Simulation summary

PBEsol predicts that the Mg impurity on the (100) surface of Cu (space group Fm-3m) (Mg terrace adatom, non-reconstructed (9 -1 1) slab, steps ∥ [011], 11.4 Å terraces, 7.6 Å of step per adatom) (remark: converged only to about 0.04 eV) has a work function change relative to the clean surface of -0.63 eV.